DFT results

[DFT (r2SCAN)] Ti3B4 in Immm: formation energy = -0.99 eV/atom
[DFT (r2SCAN)] Zr3InB in Pm-3m: formation energy = -0.51 eV/atom
[DFT (r2SCAN)] PbGeF6 in R-3m: formation energy = -2.68 eV/atom
[r²SCAN+rVV10] cobaltous iodide (CoI2) in I-42d: formation energy = -0.26 eV/atom; vs lab value: CoI2 (P-3m1): formation enthalpy -88.7 kJ/mol, or -0.306 eV/atom (298 K)